According to r2SCAN+rVV10, manganese platinum selenide (MnPt3Se8) (R-3m, No. 166) has a Mn–Se nearest-neighbor distance of 2.50 Å and a Pt–Se nearest-neighbor distance of 2.50 Å.
According to DFT-r2SCAN, a pair of Al_Au and Au_Al antisite defects in Ti-Au-Al compound TiAuAl (P63/mmc, No. 194) (charge: 0) has a ΔE for site exchange of a nearby atom pair of 0.74 eV.
At the DFT-r2SCAN level, the (10-10) surface plane of Sr2H3I (P-3m1, No. 164) (top layer half a layer of HI, then SrH) shows a calculated Eg(surface) of 2.30 eV.
At the DFT-r2SCAN level, the (010) surface plane of V-Cr-Ga compound VCr2Ga (Ama2, No. 40) (top layer half a layer of Ga, then VCr) shows a work function of 4.54 eV.
At the r2SCAN with HSE06 band edges level, K on Ba's site in BaSrMgSi2O7 (P21) (remark: further charges may be stable) shows an emission linewidth at room temperature for electron capture by the 0 charge state of 0.76 eV.
According to r2SCAN+U, the (211) surface plane of pyrochlore Y2Mn2O7 (top layer half a layer of YMn, then 2 O) has an outward relaxation of surface Y atoms relative to the slab center of -0.34 Å and an outward relaxation of surface Mn atoms relative to the slab center of -0.70 Å.
At the DFT-HSE06 level, the In-F pair (In_Zn–F_O) in zincite (ZnO) shows a magnetic moment (q = +2) of 0 Bohr magnetons and a magnetic moment (q = 0) of 0 Bohr magnetons.
According to DFT-HSE06, the (110) surface plane of manganese aluminum fluoride (MnAlF5) (Cmcm, No. 63) (top layer 2 F, then Al, from the bulk band edges) has a valence band maximum below the vacuum level of 7.81 eV.
At the r2SCAN with HSE06 band edges level, Pt vacancy in Sr3MgPtO6 (R-3c) shows a number of unpaired electrons (q = +2) of 0.00, a number of unpaired electrons (q = 0) of 0.00, a number of unpaired electrons (q = -2) of 0.00, a number of unpaired electrons (q = -3) of 1 and a number of unpaired electrons (q = -4) of 0.00.
According to r2SCAN with HSE06 band edges, a La dopant on a Sr site (La_Sr) in hexagonal SrAl2O4 (P63, No. 173) (at (0, 0, 0) on Wyckoff site 2a, growth optimized to form this defect) (remark: further charges may be stable) has a formation energy (charge +1, Fermi level at VBM) of -3.90 eV.
According to r2SCAN+rVV10 with HSE06 band edges, a S-on-As antisite (S_As) in CdInAsS (R3m, No. 160) (at the defect's most favorable μ limit) has an E_form (EF at midgap) of -0.11 eV.
According to DFT-r2SCAN, the (001) surface of WCoB (Pnma) (ending in Co over B) has a surface energy σ of 3.81 J/m2.
At the DFT-r2SCAN level, a neutral O vacancy defect (Vac_O) in gadolinium aluminum garnet (Gd3Al5O12) (μ_O at the O-rich limit) shows a defect formation energy of 6.93 eV.
At the r2SCAN+rVV10 with HSE06 band edges level, a Zr dopant on a Pr site (Zr_Pr) in PrErH2Cl4 (P-6m2, No. 187) shows a zero-phonon energy for hole capture at a centre of charge 0 of 3.60 eV, a structural relaxation energy after a defect of charge 0 captures a hole of 1.00 eV, a mean phonon energy ħω for hole capture at q = 0 of 61 meV, a classical barrier ΔEb for non-radiative hole capture in the 0 charge state of 1.68 eV, a luminescence band maximum for radiative capture of a hole by the defect with charge 0 of 2.59 eV and an emission linewidth at room temperature for hole capture by the 0 charge state of 0.64 eV.
According to r2SCAN+U, a disordered solid solution of LuRh0.75V0.25O3 (Pnma, No. 62) has an average first-neighbour V–O interatomic distance of 2.00 Å and an average first-neighbour Rh–O interatomic distance of 2.05 Å.
At the DFT-HSE06 level, In on Sn's site in CaCdSn2Se4 (P2/m) (site 1f at 0 0.5 0.5) shows a donor level (+1/0) above Ev of 0.27 eV and a donor level (+1/0) below Ec of 0.00 eV.
At the DFT-r2SCAN level, the (100) surface of Co3In2O8 (C2/m) (ending in In over 4 O) shows a local moment on the cobalt atoms nearest the surface of 0.26 Bohr magnetons.
According to DFT-r2SCAN, the (112) surface plane of Sr-In compound SrIn4 (I4/mmm, No. 139) (top layer In, then SrIn2) has an outward relaxation of surface In atoms relative to the slab center of -0.20 Å.
At the r2SCAN with HSE06 band edges level, As vacancy in luzonite Ga3AlAs4 (P-43m) (in the growth that favours it most) shows a formation energy (charge -3, Fermi level at VBM) of 6.58 eV.
According to r2SCAN+rVV10 with HSE06 band edges, a Ti dopant on a vanadium site (Ti_V) in beta-V2O5 (defect on 2e at 0.2, 0.25, 0.4, at the chemical potentials of the phases the host would decompose to) has an E_form (EF at midgap) of 1.41 eV.
At the DFT-r2SCAN level, the (131) surface plane of magnesium chromium sulfide (Mg5CrS6) (C2/m, No. 12) (top layer Mg5CrS6, then Mg5CrS6) shows an outward relaxation of surface S atoms relative to the slab center of 0.07 Å, an outward relaxation of surface Mg atoms relative to the slab center of -0.13 Å and an outward relaxation of surface Cr atoms relative to the slab center of -0.01 Å.
According to DFT-r2SCAN, the (010) surface plane of columbite-type MgNb2O6 (top layer 6 O, then Mg, from the bulk band edges) has a valence band maximum below the vacuum level of 7.78 eV.
At the DFT-r2SCAN level, the (110) surface plane of Cr2GeS4 (Fd-3m, No. 227) (top layer half a layer of S, then Cr and, on the other side, top layer half a layer of S, then CrGeS2) shows a surface energy averaged over both terminations of 0.61 J/m2 and an azimuthally averaged mean surface stress (tensile > 0) of 1.0 N/m.
According to r2SCAN with HSE06 band edges, C on O's site in Dy2O3 (P-3m1) (site 1a at 0 0 0) (remark: further charges may be stable; 4f levels left out) has a double acceptor level (-1/-2) above Ev of 3.60 eV and a double acceptor level (-1/-2) below Ec of 2.15 eV.
According to DFT-r2SCAN, iron niobium sulfide (FeNb4S8) (P63/mmc, No. 194) has a Fe–S nearest-neighbor distance of 2.45 Å and a Nb–S nearest-neighbor distance of 2.45 Å.
According to DFT-HSE06, the (110) surface plane of magnesium mercury telluride (Mg3HgTe4) (P-43m, No. 215) (top layer MgHgTe2, then Mg2Te2, from the bulk band edges) has a valence band maximum below the vacuum level of 6.20 eV.
According to r2SCAN+rVV10, the (101) surface plane of SbAsS3 (Pnma, No. 62) (top layer S, then S, from the bulk band edges) has a conduction band minimum below the vacuum level of 4.48 eV.
According to DFT-r2SCAN, the vacancy-Mg pair (Vac_O–Mg_Zn) in indium gallium zinc oxide (InGaZnO4) (P2/m, No. 10) (alloy in an ordered configuration) has a binding energy of the complex (Mg_Zn^{×} + Vac_O^{••} → (Mg_Zn–Vac_O)^{••}, positive = bound) of -0.35 eV and a binding energy of the complex (Mg_Zn^{×} + Vac_O^{×} → (Mg_Zn–Vac_O)^{×}, positive = bound) of -0.44 eV.
According to DFT-HSE06, the (100) surface plane of beta-MgSO4 (top layer O, then S and 3 O, from the bulk band edges) has a conduction band minimum below the vacuum level of 3.51 eV.
According to r2SCAN with HSE06 band edges, a H interstitial (H_i) in CdSbS2Cl (Pnma, No. 62) (at the defect's most favorable μ limit) has an E_form (EF at midgap) of 1.37 eV.
According to DFT-r2SCAN, the (100) surface of YRh4B4 (P42/nmc) (ending in half a plane of Rh over B) has a surface energy σ of 2.29 J/m2.
At the DFT-HSE06 level, a N dopant on an O site (N_O) in rubidium thorium molybdenum oxide (Rb4ThMo4O16) (C2/c, No. 15) (8f lattice site located at 0.06, 0.44, 0.37) shows a triple donor level (+3/+2) above Ev of 0.28 eV, a triple donor level (+3/+2) below Ec of 4.87 eV, a double donor level (+2/+1) above Ev of 1.30 eV, a double donor level (+2/+1) below Ec of 3.84 eV, a transition level (+1/-1) above Ev of 2.22 eV and a transition level (+1/-1) below Ec of 2.92 eV.